Task: estimate the DFT-r2SCAN result for an O atom (bonded to 3 In; 3.11 Å from the defect) at an O vacancy holding one H (charge -1; as H on metal; the missing O was bonded to 2 In and 1 Ga; nearest metals Ga at 2.1 Å, Ga at 2.3 Å, In at 2.6 Å, In at 2.8 Å and In at 3.5 Å) in a-InGaZnO<sub>4</sub> (remark: such values missed their lab check; a learned potential made the glass; it may ionize in a larger cell; metals trap two of the electrons, and in HSE06 such forms are almost never as stable as charge +1).
Answer: ¹⁷O C_Q 3.87 MHz and EFG asymmetry parameter η 0.33